Computed values

Compound & Case & Functional & Remark & Standard half-cell reduction potential versus SHE [V] \\
\hline
2-electron reduction of aqueous [SbCl$_2$(OH)$_4$]⁻ to [SbCl$_2$(OH)$_2$]⁻ with uptake of 2 H⁺ and loss of 2 H$_2$O & - & ωB97M-V/C-PCM//B3LYP-D4 with no outer waters & the same calculation in ωB97M-V/SMD missed its lab check & 0.74 \\
aqueous half-reaction [SnF(H2O)5]³⁺ + 2 e⁻ ⇌ [SnF(H2O)3]⁺ + 2 H2O & - & r2SCAN-D4/SMD//B3LYP-D4 with no outer waters and a literature proton hydration energy & the same calculation in ωB97M-V/SMD missed its lab check; the method's mean absolute error on like measurements is 0.26 V & 1.01 \\
aqueous half-reaction [MnCl(H2O)5]²⁺ + e⁻ ⇌ [MnCl(H2O)5]⁺ & - & LC-ωPBE-D3(BJ)/SMD//B3LYP-D4 with no outer waters and a literature proton hydration energy & the same calculation in ωB97M-V/SMD missed its lab check; the method's mean absolute error on like measurements is 0.44 V & 1.97 \\
the aqueous half-reaction [Cu(C2H8N2)2(H2O)2]²⁺ + e⁻ ⇌ [Cu(C2H8N2)2]⁺ + 2 H2O & ligand, in any protonation state: ethylenediamine & ωB97M-V/C-PCM//B3LYP-D4 with no outer waters and a literature proton hydration energy & the same calculation in ωB97M-V/SMD missed its lab check & 0.02 \\
aqueous half-reaction [Ni(OH)(H2O)5]²⁺ + e⁻ ⇌ [Ni(OH)(H2O)5]⁺ & - & ωB97M-V/C-PCM//B3LYP-D4 with no outer waters and a literature proton hydration energy & the same calculation in ωB97M-V/SMD missed its lab check; a ligand is largely a radical, so the oxidation state is only formal & 2.49 \\
aqueous half-reaction [TiO(H2O)5]²⁺ + H⁺ + e⁻ ⇌ [Ti(OH)(H2O)5]²⁺ & - & PBE0-D3(BJ)/SMD//B3LYP-D4 with 12 explicit outer waters & the method's mean absolute error on like measurements is 0.19 V & 0.16 \\
aqueous half-reaction [Cu(NO2)(H2O)5]⁺ + e⁻ ⇌ [Cu(NO2)(H2O)3] + 2 H2O & ligand, in any protonation state: nitrite & r2SCAN-D4/SMD//B3LYP-D4 with no outer waters and a literature proton hydration energy & the same calculation in ωB97M-V/SMD missed its lab check; the method's mean absolute error on like measurements is 0.26 V & 0.25 \\
aqueous half-reaction [MoO2(OH)2(H2O)] + H⁺ + e⁻ ⇌ [MoO(OH)3(H2O)] & - & PBE0-D3(BJ)/SMD//B3LYP-D4 with no outer waters & the same calculation in ωB97M-V/SMD missed its lab check; the method's mean absolute error on like measurements is 0.38 V & 0.06 \\
aqueous half-reaction [Ir(NH3)6]⁴⁺ + e⁻ ⇌ [Ir(NH3)6]³⁺ & - & r2SCAN-D4/SMD//B3LYP-D4 with no outer waters and a literature proton hydration energy & the same calculation in ωB97M-V/SMD missed its lab check; the method's mean absolute error on like measurements is 0.26 V & 2.66 \\
aqueous half-reaction [MoO2Cl2(OH)]²⁻ + H2O + H⁺ + e⁻ ⇌ [MoCl2(OH)4]²⁻ & - & ωB97M-V/C-PCM//B3LYP-D4 with no outer waters & the same calculation in ωB97M-V/SMD missed its lab check & -0.14 \\
half-reaction [Ru(C$_6$H$_4$O$_2$)(H$_2$O)$_4$]⁺(aq) + e⁻ → [Ru(C$_6$H$_4$O$_2$)(H$_2$O)$_4$](aq) & ligand, in any protonation state: catecholate & ωB97M-V/SMD//B3LYP-D4 with no outer waters and a literature proton hydration energy & this method missed its lab check; the method's mean absolute error on like measurements is 0.49 V & -0.05 \\
aqueous half-reaction [MoOF2(OH)(H2O)2] + H⁺ + e⁻ ⇌ [MoF2(OH)2(H2O)2] & - & PBE0-D3(BJ)/SMD//B3LYP-D4 with 12 explicit outer waters & the method's mean absolute error on like measurements is 0.19 V & -0.29 \\
aqueous half-reaction [VO(H2O)5]²⁺ + e⁻ ⇌ [V(OH)2(H2O)4]⁺ & - & PBE0-D3(BJ)/SMD//B3LYP-D4 with 12 explicit outer waters & the method's mean absolute error on like measurements is 0.19 V; a structure keeps a stray imaginary mode & 0.43 \\
the aqueous half-reaction [WO(OH)(H2O)4]²⁺ + e⁻ ⇌ [W(OH)3(H2O)3]⁺ & - & ωB97M-V/SMD//B3LYP-D4 with no outer waters and a literature proton hydration energy & this method missed its lab check; the method's mean absolute error on like measurements is 0.49 V & -0.12 \\
the aqueous half-reaction [Ir(NH3)2(H2O)4]⁴⁺ + e⁻ ⇌ [Ir(NH3)2(H2O)4]³⁺ & - & LC-ωPBE-D3(BJ)/SMD//B3LYP-D4 with no outer waters and a literature proton hydration energy & the same calculation in ωB97M-V/SMD missed its lab check; the method's mean absolute error on like measurements is 0.44 V & 2.98 \\
the aqueous half-reaction [CeF4(H2O)4] + e⁻ ⇌ [CeF4(H2O)4]⁻ & - & ωB97M-V/SMD//B3LYP-D4 with 12 explicit outer waters & the method's mean absolute error on like measurements is 0.19 V & 0.95 \\
aqueous half-reaction [Fe(C3H4N2)(H2O)5]³⁺ + e⁻ ⇌ [Fe(C3H4N2)(H2O)5]²⁺ & ligand, in any protonation state: imidazole & LC-ωPBE-D3(BJ)/SMD//B3LYP-D4 with no outer waters and a literature proton hydration energy & the same calculation in ωB97M-V/SMD missed its lab check; the method's mean absolute error on like measurements is 0.44 V & 1.76 \\
aqueous half-reaction [CuI(H2O)4]⁺ + e⁻ ⇌ [CuI(H2O)3] + H2O & - & r2SCAN-D4/SMD//B3LYP-D4 with no outer waters and a literature proton hydration energy & the same calculation in ωB97M-V/SMD missed its lab check; the method's mean absolute error on like measurements is 0.26 V & 0.44 \\
the aqueous half-reaction [CrO2F3]⁻ + H2O + 3 H⁺ + 3 e⁻ ⇌ [CrF3(OH)(H2O)2]⁻ & - & ωB97M-V/C-PCM//B3LYP-D4 with no outer waters & the same calculation in ωB97M-V/SMD missed its lab check & 1.62 \\
the aqueous half-reaction [Cu(CN)(H2O)4]⁺ + e⁻ ⇌ [Cu(CN)(H2O)3] + H2O & ligand, in any protonation state: cyanide & r2SCAN-D4/SMD//B3LYP-D4 with 12 explicit outer waters & the method's mean absolute error on like measurements is 0.30 V & 0.36 \\
the aqueous half-reaction [MoOCl(OH)2(H2O)2] + e⁻ ⇌ [MoCl(OH)4(H2O)]⁻ & - & r2SCAN-D4/SMD//B3LYP-D4 with 12 explicit outer waters & the method's mean absolute error on like measurements is 0.30 V & -0.62 \\
the aqueous half-reaction [MnCl3(H2O)3] + e⁻ ⇌ [MnCl3(H2O)2]⁻ + H2O & - & ωB97M-V/C-PCM//B3LYP-D4 with no outer waters and a literature proton hydration energy & the same calculation in ωB97M-V/SMD missed its lab check & 1.65 \\
aqueous half-reaction [Cu(C4H4O6)(H2O)3] + e⁻ ⇌ [Cu(C4H4O6)(H2O)2]⁻ + H2O & ligand, in any protonation state: L-tartrate & r2SCAN-D4/SMD//B3LYP-D4 with 12 explicit outer waters & the method's mean absolute error on like measurements is 0.30 V & -0.36 \\
aqueous half-reaction [Au(C2O4)(OH)(H2O)] + 2 e⁻ ⇌ [Au(C2O4)(OH)]²⁻ + H2O & ligand, in any protonation state: oxalate & ωB97M-V/SMD//B3LYP-D4 with 12 explicit outer waters plus a DLPNO-CCSD(T) correction found without them & the method's mean absolute error on like measurements is 0.09 V & 0.83 \\